Simulation summary

Within r²SCAN with HSE06 band edges, the CdSe(0001)/Zr$_{3}$Cu$_{4}$Si$_{2}$ interface (remark: this method failed its lab check) is found to have a Schottky barrier to the conduction band of -0.43 eV and a Schottky barrier to the valence band of 1.85 eV.
an Ir(001) coating on LiTaO$_{3}$(10$\bar{1}$0) was studied in r²SCAN+rVV10 with HSE06 band edges, where its Schottky barrier to the conduction band equals 1.85 eV.